r2SCAN+rVV10 predicts that the etch step *MoOCl3 + *Cl → MoOCl4(g) (the Mo is an adatom, and takes Cl from the terrace) on Mo(110) with 0.9×10¹⁴ Cl/cm² on its terrace (1.12 nm² cell) has a ZPVE correction to the reaction energy to the isolated products of 0.01 eV.

r2SCAN+rVV10 predicts that the etch step (*Ge)2(*SiF)SiF → the surface without it + SiF2(g) (SiF2 leaving, with its neighbour's F; Ge in place of two of the site's Si neighbours) on mono-F-terminated Si(100)-(2×1) (one F bonded to each dimer atom) (1.18 nm² cell) (remark: for the first to leave a perfect terrace) has a ZPVE correction to the reaction energy to the isolated products of -0.13 eV.

r2SCAN+rVV10 predicts that the reaction Si (adatom) + Ga (top layer) → Si (top layer) + Ga (adatom) (an adatom's exchange into the top layer) on clean GaN(11-20) (1.14 nm² cell) has a ZPE contribution to the reaction energy ΔE of 0.05 eV.

r2SCAN+rVV10 gives the reaction InMe3 → InMe2* + Me* (dissociative adsorption) on bare Ir(111) surface (1.02 nm² cell) a zero-point energy correction to the reaction energy from the separated reactants to the product of 0.05 eV.

r2SCAN+rVV10 gives the reaction N-H* + B2H6 → N-B2H5* + H2 (first ligand exchange) on β-Si3N4(0001) with 6.0 NH2 and 6.0 NH per nm² (1.50 nm² cell) (remark: other bonds change too) a zero-point vibrational energy (ZPVE) correction to the reaction energy between separated reactants and separated products of -0.18 eV.

r2SCAN+rVV10 gives the reaction H2O(g) → OH* + H* (dissociative adsorption; OH goes to the Si atom and H to the C atom) at an atom of a step's edge and the lower terrace's nearest (bare C and bare Si) on otherwise H-covered 4H-SiC(0001) with bilayer steps (2.62 nm² cell) a zero-point energy correction to the reaction energy from the separated reactants to the product of 0.13 eV.

r2SCAN+rVV10 predicts that the reaction 2 Sb (top layer) → Sb2(g) + a dimer vacancy (desorption of a group V dimer) at the two atoms of one dimer (bare Sb and bare Sb) on clean Si(001) 2×1 (2.36 nm² cell) (remark: its electronic state is in doubt) has a zero-point correction to ΔE_rxn, to the separated products of -0.10 eV.

r2SCAN+rVV10 predicts that the etch step HCl(g) → Cl (on 1 Ti) + H (on 1 O) (HCl splitting its H-Cl bond, starting over Ti and O) on adsorbate-free, TiO₂-terminated (001) slab of tetragonal SrTiO₃ (1.21 nm² cell) has a zero-point energy correction to the reaction energy, from separated reactants to product of 0.16 eV.

r2SCAN+rVV10 gives the reaction GaCl3(g) → GaCl2* + Cl* (dissociative adsorption; GaCl2 goes to the Ge atom and Cl to the Si atom) at the two atoms of one dimer (bare Si and bare Ge) on otherwise H-terminated Si(001)-(2×1) (2.36 nm² cell) a zero-point energy correction to the reaction energy from the separated reactants to the product of 0.04 eV.

r2SCAN+rVV10 predicts that the etch step *HfF2 + HF(g) → *HfF2-F + H (on 1 O) (HF splitting its H-F bond; once the site has reacted with 2 HF) on clean m-HfO₂(001) (1.06 nm² cell) (remark: the product is barely a minimum; the surface is metastable, as it has a lower form) has a zero-point energy correction to the reaction energy, from separated reactants to product of 0.10 eV.

r2SCAN+rVV10 gives the etch step F2(g) → F (near the surface, with no covalent bond to it) + F (on the site's own Si), with none of the surface's bonds parted, where F isn't free, but shares its unpaired electron with O, 2.1 Å away (the first reaction of F2 near the Si-O back bond of (*O)3SiF) on hydroxylated (101) surface of α-cristobalite SiO₂ with 4.9 single silanol groups nm⁻² (1.63 nm² cell) (remark: its electronic state is in doubt) a zero-point energy correction to the reaction energy, from separated reactants to product of -0.02 eV.

r2SCAN+rVV10 predicts that the reaction SiH2CH3* → SiH2* + CH3* (decomposition of an adsorbed fragment; the group's CH3 moves to a surface Ge atom that is two bonds from its site, and its Si atom bonds to a surface Ge atom that is two bonds from its site) at the two atoms of one dimer (Ge-SiH2CH3 and Ge-H) on otherwise unpassivated Ge(001)-(2×1) (2.56 nm² cell) (remark: a state with two lone dangling bonds may have a lower, spin-polarized form) has a ZPE contribution to the reaction energy ΔE of -0.01 eV.

r2SCAN+rVV10 gives the etch step Cl2(g) → 2 Cl (each on 4 Cu) (Cl2 breaking its Cl-Cl bond) on bare Cu(100) surface (1.01 nm² cell) a zero-point energy correction to the reaction energy, from separated reactants to product of 0.01 eV.

r2SCAN+rVV10 predicts that the ligand transfer F* + HCl → Cl* + HF, which hands Cl to a top Zr atom (originally bonded to 5 F and 3 O) on fluorinated (1̄11) surface of monoclinic ZrO₂ with 18.0 F atoms per nm² (1.33 nm² cell) (remark: the ligand ends on another atom; the starting site has a lower form; the surface is metastable, as it has a lower form) has a zero-point vibrational energy correction to the overall reaction energy, separated reactants to separated products of 0.04 eV.

r2SCAN+rVV10 gives the reaction Ti-O + HF → Ti-F + H-O of one molecule with one Ti-O bond in amorphous TiO2 (at one 1.88 Å bond picked for a low transition state, with the attacked Ti bonded to 6 O, and the leaving O to 3 Ti at angles of 94° and 131° to the bond) (remark: a learned potential made the glass; other bonds change too; the attacked bond doesn't fully break) a ZPVE contribution to the reaction energy ΔEr (w.r.t. the gas-phase reactant and guest-free glass) of 0.11 eV.

r2SCAN+rVV10 predicts that the reaction Zn-O + H2O → Zn-OH + H-O of one molecule with one Zn-O bond in a-InGaZnO₄ (at one 1.98 Å bond picked as typical, with the attacked Zn bonded to 4 O, and the leaving O to 3 Zn and 1 In at angles of 86°, 109° and 114° to the bond) (remark: a learned potential made the glass; other bonds change too; the molecule falls apart with no barrier; includes a lasting rearrangement of the glass) has a ZPVE contribution to the reaction energy ΔEr (w.r.t. the gas-phase reactant and guest-free glass) of 0.11 eV.

r2SCAN+rVV10 predicts that the reaction Si-H + NH3 → Si-NH2 + H2 of one molecule with one Si-H bond in a-SiN:H with 20 at.% H (Si₄₄N₆₂H₂₆ model) (at one 1.49 Å bond picked for a low product, with the attacked Si bonded to 1 H and 3 N, and the leaving H to 1 Si) (remark: the glass is a bond-switching model; other bonds change too) has a ZPE-corrected minus uncorrected reaction energy (relative to the free gas and the empty glass, by-product released to the gas phase) of -0.13 eV.

r2SCAN+rVV10 predicts that the reaction Zr-O + H2O → Zr-OH + H-O of one molecule with one Zr-O bond in a-Zr₂Al₂O₇ (at one 2.18 Å bond picked for a low transition state, with the attacked Zr bonded to 6 O, and the leaving O to 3 Zr at angles of 104° and 133° to the bond) (remark: a learned potential made the glass; other bonds change too; the attacked bond doesn't fully break) has a ZPVE contribution to the reaction energy ΔEr (w.r.t. the gas-phase reactant and guest-free glass) of 0.13 eV.

r2SCAN+rVV10 gives the reaction Hf-O + H2 → Hf-H + H-O of one molecule with one Hf-O bond in a-HfSiO₄ (at one 2.24 Å bond picked as typical, with the attacked Hf bonded to 6 O, and the leaving O to 1 Si and 2 Hf at angles of 104° and 127° to the bond) (remark: a learned potential made the glass; other bonds change too; the attacked bond doesn't fully break) a ZPVE contribution to the reaction energy ΔEr (w.r.t. the gas-phase reactant and guest-free glass) of 0.25 eV.

r2SCAN+rVV10 predicts that the etch step SOCl2(g) → Cl (on 3 Mo) + SOCl (near the surface, with no covalent bond to it) (SOCl2 breaking its S-Cl bond) on monolayer MoS2, with one top S in 16 missing (1.40 nm² cell) (remark: the path was followed in a higher electronic state) has a ZPE correction to the reaction energy (separated reactants → product) of -0.01 eV.

r2SCAN+rVV10 gives the etch step *Ga + *OH + HCl(g) → *Ga-Cl + H2O(g) (HCl turning OH into H2O) on OH/H-terminated GaN(101̄0) (one OH per surface Ga, one H per surface N) (0.99 nm² cell) a zero-point contribution to ΔE_rxn from separated reactants to separated products of 0.05 eV.

r2SCAN+rVV10 gives the etch step *NbBr4 + *Br → NbBr5(g) (the Nb is an adatom, and takes Br from the terrace) on Nb(110) with 3.3×10¹⁴ Br/cm² on its terrace (1.23 nm² cell) a ZPVE correction to the reaction energy to the isolated products of -0.03 eV.

r2SCAN+rVV10 predicts that the reaction Si-O + HF → Si-F + H-O of one molecule with one Si-O bond in a-Hf₂Si₂O₅N₂ (at one 1.59 Å bond picked as typical, with the attacked Si bonded to 2 O and 2 N, and the leaving O to 1 Si and 1 Hf at an angle of 171° to the bond) (remark: a learned potential made the glass; other bonds change too; the attacked bond doesn't fully break) has a ZPVE contribution to the reaction energy ΔEr (w.r.t. the gas-phase reactant and guest-free glass) of 0.12 eV.

r2SCAN+rVV10 gives the reaction In(CH3)3(g) → In(CH3)2* + CH3* (dissociative adsorption) at two atoms of one trimer (bare As and bare As) on (111)B-oriented GaAs with a clean 2×2 surface (1.66 nm² cell) (remark: other bonds change too) a zero-point energy correction to the reaction energy from the separated reactants to the product of 0.10 eV.